A (011) slab of PtUGe (Imm2, no. 44) (terminated by Ge over U) was studied in r2SCAN, where its work function equals 4.1 eV.
Within r2SCAN, a (100) slab of AlHfAu2 (Fm-3m, no. 225) (terminated by 2 Au over HfAl) is found to have a work function of 4.9 eV.
A (001) slab of In5YSr4 (P4/mmm, no. 123) (terminated by half a layer of Sr over In, Sr, In, Sr and In) was studied in r2SCAN, where its work function equals 2.1 eV.
The (110) surface of Mg2TiRh5B2 (P4/mbm) (ending in half a plane of Rh over Mg2Rh2B2) was studied in r2SCAN, where its work function equals 4.2 eV.
A (10-10) slab of Ti3S4 (P63/m, no. 176) (terminated by S over S and TiS) was studied in r2SCAN, where its work function equals 4.7 eV.
The (110) surface of BaPt4Si4 (I4/m) (ending in Pt over Si) was studied in r2SCAN, where its work function equals 5.2 eV.
Within r2SCAN, a (100) slab of NiNdC2 (Amm2, no. 38) (terminated by half a layer of Nd over NiC2) is found to have a work function of 2.6 eV.
Within r2SCAN+rVV10, a (201) slab of Y3LaAs4 (Cmmm, no. 65) (terminated by Y3LaAs4 over Y3LaAs4) is found to have a work function of 3.9 eV.
Within r2SCAN, a (101) slab of V3Ti2C4 (C2/m, no. 12) (terminated by V over Ti2VC4) is found to have a work function of 4.1 eV.
A (001) slab of Ga4CuRhSc2 (Amm2, no. 38) (terminated by Sc over 2 Ga and Cu) was studied in r2SCAN, where its work function equals 3.7 eV.
A (001) slab of Zn2V3 (I4/mmm, no. 139) (terminated by V over V) was studied in r2SCAN, where its work function equals 4.7 eV.
A (001) slab of Ru2SrBaGe2 (P4mm, no. 99) (terminated by Sr over Ge) was studied in r2SCAN, where its work function equals 2.3 eV.